Simulation summary

## Pt4Cu (I4/m)
MEAM (force field) results
lowest optical phonon at the zone centre (negative if imaginary): 101.0 cm⁻¹

## Mo2Ge3 (C2/m), neutral Ge interstitial, 30-atom cell
DFT (PBEsol) results
density of states within about 0.4 eV of the Fermi level: 0.559 states/eV per atom

## Fe2Pt3 (Fdd2), (010) surface, 12.9 Å film
DFT (r2SCAN) results
remark: doubtful: it includes the strain energy of another functional's geometry
surface energy: 1.90 J/m²

## Nb3Rh (Pm-3n), Sb substituting for Rh, 1 in 8
r2SCAN+SOC results
substitution energy: 0.43 eV

## ZrTiTe4 (P2/m)
PBEsol+DMFT results
largest lasting moment of a d shell in the paramagnet: 0.110 μB
largest instantaneous moment of a d shell: 1.535 μB

## MgHf4S8 (C2/m), nitrogen dopant on a sulfur site (NS) (site 2 of 3), substituted fraction x = 1/16
DFT (r2SCAN) results
density of states within about 0.4 eV of the Fermi level: 0.304 states/eV per atom

## MgRh2Ni (I-4m2)
DFT (r2SCAN) results
remark: doubtful: the average over energy may be far from the value at the Fermi level itself, and can even change the other way
density of states within about 0.4 eV of the Fermi level: 0.991 states/eV per atom

## TaNb2Si2 (P4/mbm), neutral vacant niobium site (VNb), 30-atom cell, μi = μi(pure element)
DFT (PBEsol) results
formation energy: 2.52 eV

## laurionite-type BaHOI, calcium dopant on a barium site (CaBa), substituted fraction x = 1/8
DD-r2SCANH results
calculated widest gap near the Fermi level: 6.339 eV
calculated gap between filled and empty levels: 6.339 eV

## Ag2Ga2STe3 (C2), neutral Ga vacancy, 32-atom cell, from the pure elements
MACE-MPA-0 (machine-learned potential) results
formation energy: 2.11 eV

## La8Bi3Te4Se (R-3m), sulfur dopant on a tellurium site (STe) (site 2 of 2), substituted fraction x = 1/8
DFT (PBEsol) results
density of states within about 0.4 eV of the Fermi level: 0.537 states/eV per atom

## Mg15Sb (P-6m2), neutral vacant magnesium site (VMg) (site 5 of 5), Sb-rich limit, 48-atom supercell
PET-OMat-S (machine-learned potential) results
formation energy: 0.57 eV

## IrO3 (R-3c), neutral oxygen self-interstitial (O_i), 32-atom supercell
v2-sregTM results
density of states within about 0.4 eV of the Fermi level: 0.549 states/eV per atom

## WSTe (F-43m), arsenic dopant on a sulfur site (AsS), substituted fraction x = 1/16
vdW-DF2 results
remark: doubtful: the cells may differ in a second way, such as a distortion that only some of them made, so their differences needn't come from the stated change
density of states within about 0.4 eV of the Fermi level: 0.604 states/eV per atom

## ScZrInGa (P4mm), (110) face, film thickness 6.5 Å
DFT (r2SCAN) results
calculated band gap: 0.00 eV

## Pb3ZnSTeSe2 (Amm2)
HSE12 results
remark: doubtful: it relaxed to a cell whose proportions differ from the given one's by over 8%
volume: 29.9 Å³ per atom